Simulation summary

r2SCAN gives a (010)-oriented Nb5Ru surface (No. 65) a specific surface energy of 2.42 J/m2.